Computed values

Q: What does r2SCAN molecular dynamics give for one impact of a neutral 50 eV Ar atom on Br/Si(100)-(2×1) (two Br per dimer, one on each atom) (incident at 30° from the normal, on a line that passes 1.73 Å from Br 2.1 Å above the top and 1.54 Å from Si 1.2 Å below the top, slab at 0 K) (remark: the slab is thin for this impact; one trajectory, not a mean)?
A: The Ar projectile depth at deepest penetration (from the topmost host atom, positive downward) is 4.78 Å.

Task: estimate the TASK on r2SCAN geometries result for SiGe (F-43m) with Be replacing 3.12% of the Si atoms (7.3×10²⁰ cm⁻³) (ordered alloy supercell, periodic charge-neutral doping, pristine r2SCAN lattice constants, SOC not included) (remark: the same calculation in HSE06 missed its lab check).
Answer: hole Drude effective mass 0.327 m₀ and unscreened plasma frequency 2.48 eV

Q: What does r2SCAN ΔSCF on r2SCAN+rVV10 geometries give for an F atom (bonded to Ge of the surface; accepting an H bond from O) of reacted XeF2 (split into Xe (with no bond to the surface) and 2 × F (on Ge)) on OH/H-terminated Ge(100)-(2×1) (one of each per dimer, all OH on the same side of the dimer row) (θ = 0.78 nm⁻²) (remark: not checked against measurements; other products may be lower)?
A: The ΔBE(F 1s) vs. F bonded to Xe in XeF2(g) is -2.38 eV, the F 1s BE shift, initial-state part (reference: F bonded to Xe in gas-phase XeF2) is -0.56 eV and the final-state effect on the F 1s core-electron binding energy shift from F bonded to Xe in gaseous XeF2 is -1.82 eV.

Q: What does r2SCAN+rVV10 give for a surface Hf atom (bonded to 5 O, and to O of the adsorbate; 0.9 Å below the adsorbate-free surface's top heavy atom) beside intact adsorbed hexafluoroacetylacetone (enol) on bare monoclinic HfO2(001) (coverage 0.95 per nm²) (remark: the surface is metastable, as it has a lower form; at best metastable, as a reacted form is lower; a bond of the surface opens)?
A: The shortest Hf–O bond is 2.02 Å, the largest bond length d(Hf–O) is 2.28 Å and the Hf(surface)-O(adsorbate) bond distance is 2.16 Å.

Q: What does optB88-vdW//rev-vdW-DF2 give for OOH* → O2* + H* on Pt(111) (remark: the same calculation in rev-vdW-DF2 missed its lab check)?
A: The reaction barrier measured from the adsorbed reactant is 0.56 eV.

Q: What does HSE06-D3(BJ)//r2SCAN+rVV10 give for the etch step (*C)3Si• + SF4(g) → (*C)3SiF + SF3(g) (the dangling bond taking F from SF4) on (0001) face of 4H-SiC with one hydrogen atom bonded to every surface silicon atom (0.98 nm² supercell) (remark: on the hexagonally stacked one of this polytype's two terraces)?
A: The theoretical pre-reaction bandgap of the thin slab with surface states is 2.21 eV, the slab HOMO energy vs. vacuum before the reaction step is -5.63 eV, the pre-reaction lowest unoccupied energy level of the slab with respect to vacuum is -3.42 eV and the theoretical thin-slab band gap including surface states at the transition state is 0.85 eV.

Task: estimate the PBEsol on r2SCAN+rVV10 geometries result for an MFM capacitor at 0 V (ferroelectric: tetragonal P4mm PbTiO3 (001), both electrodes: Cu (001)) (17 cation planes, terminated by TiO2, fcc Cu electrodes lattice-matched to the film by strain, abrupt single-domain supercell) (remark: the same calculation in HSE06 missed its lab check; the electrode is strained by up to 8.7%; carriers spilled into the film in r2SCAN+rVV10, so barriers and fields reflect a pinned band edge, not the interface).
Answer: electron barrier height for polarization directed away from the interface 0.44 eV, φ_Bn at the interface where P points from the film into the electrode -0.47 eV, hole SBH at the interface on the tail side of the polarization vector 1.17 eV and hole Schottky barrier height with polarization pointing toward the interface 2.08 eV

Q: What does r2SCAN on r2SCAN+rVV10 geometries give for 2H-stacked WSe2 (P63/mmc) in which phosphorus substitutes for 1% of the selenium atoms (impurity density 3.2×10²⁰ cm⁻³) (layered bulk, periodic dopants (q = 0), undoped r2SCAN+rVV10 cell, w/o SOC) (remark: not checked against measurements)?
A: The ΔE_VBM (doped minus undoped, host cores aligned) is 0.064 eV, the band-unfolding weight of the VBM state is 92 %, the percentage contribution of phosphorus to the valence band maximum (VBM) is 3.3 %, the change in CBM energy due to doping, with the host atom cores as reference is 0.016 eV, the CBM spectral weight is 99 % and the projection of the CBM state onto P is 0.1 %.

Q: What does PBEsol give for rs-ZnO with 8.33 cation% Li and 8.33 cation% Sc (relaxed lattice parameters and positions (zero stress), one Zn40Li4Sc4O48 SQS, no configurational averaging) (remark: the same calculation in r2SCAN+rVV10 missed its lab check)?
A: The energy referenced to the wurtzite polymorph is 104.6 meV per formula unit.

Task: estimate the PBE0-D3(BJ)//ωB97X-D3(BJ) result for the gas-phase dissociative ionization e⁻ + Nb(O)Et3 → Nb(O)Et2 + C2H5⁺ + 2 e⁻ (remark: not checked against measurements).
Answer: thermochemical threshold at 0 K 10.75 eV

Q: What does PBEsol + non-self-consistent spin-orbit coupling on rescaled r2SCAN geometries give for Ta2N (space group P-3m1) (remark: not checked against measurements)?
A: The bulk Sharvin conductance per unit area in the [2-1-10] direction at 300 K is 0.655 ×10¹⁵ S/m².

Q: What does rev-vdW-DF2//r2SCAN+rVV10 give for the removal of one surface atom as ZrO2(g) on initially bare ZrN(100), after replacing 1.2 N per nm² by 2 O each (0.84 nm² cell) (remark: not checked against measurements; an upper bound)?
A: The energy required for removal at the least strongly held site found, any ligands being taken from the surface is 8.73 eV.

Task: estimate the HSE06 result for a Cl_O-Ca_Zr pair in monoclinic zirconium dioxide (space group P2_1/c) (charge 0, spin 1/2, on the O site with 3 Zr at a mean 2.09 Å, about C1 symmetry, nucleus: Zr with 7 O at 2.05 to 2.25 Å, 4.5 Å from the atom with the most spin) (remark: this charge is never the stable one).
Answer: e²qQ/h (⁹¹Zr) -24.1 MHz, quadrupole asymmetry parameter 0.30, spin density integrated over the atom's Voronoi cell 0.003 electrons, local s-channel spin population (PAW-sphere projection) 0.001 electrons, spin-up minus spin-down p occupation in the atom's PAW sphere 0.001 electrons and N_d↑ − N_d↓ in the atom's PAW sphere 0.001 electrons

Q: What does optB88-vdW//rev-vdW-DF2 give for the loss of one H atom from adsorbed (CH3)3CNH2 to the Rh(111) surface, leaving CH3C(CH2)(CH3)NH2* and H*, at a PF3 precoverage of 3.0 per nm² (1.01 nm² surface supercell) (remark: the same calculation in rev-vdW-DF2 missed its lab check on clean surfaces' barriers; any barrier to entering the layer is left out)?
A: The apparent activation energy relative to the gas-phase reactant is -0.86 eV.

Task: estimate the PBE0-D3(BJ)//ωB97X-D3(BJ) result for the complex of Ti(CH2)Cl3 with NH3 produced in the gas-phase abstraction reaction between Ti(CH3)Cl3 and NH2 (total electron spin 1/2) (remark: not checked against measurements).
Answer: 298 K enthalpy referenced to the isolated reactants -95.1 kJ/mol

Task: estimate the ωB97X-D3(BJ) result for the gas-phase ligand exchange WH2Cp2 + Al(C2H5)3 → WH(C2H5)Cp2 + AlH(C2H5)2.
Answer: entropy of the singlet transition state relative to the separated reactants at 298 K and 1 bar -206.1 J/(mol K) and ZPE(TS) − ΣZPE(isolated reactants) for the singlet path 5.5 kJ/mol